Q: What does r2SCAN+U give for MnCa2O3 (I4/mmm, tetragonal)?
A: The ΔE_f is -2.83 eV/atom.

Q: What does r2SCAN+rVV10 give for HoSmNCl3 (C2/m, monoclinic)?
A: The ΔE_f is -2.53 eV/atom.

Q: What does r2SCAN give for Pt12Rh3Co (P4/mmm, tetragonal)?
A: The ΔE_f is -0.04 eV/atom.

Task: estimate the r2SCAN result for VCr4Ir5 (P4/mmm).
Answer: ΔE_f -0.30 eV/atom